the reaction Rh(EtCp)(chd)* + O* → Rh(EtCp)* + cyclo[CH(O)CHCH2CH2CHCH]* on Rh(100), chd: 1,3-cyclohexadiene by rev-vdW-DF2 (remark: this method missed its lab check; the path may rise further; only an estimate, as no saddle converged) → activation energy relative to the separately adsorbed reactants 0.58 eV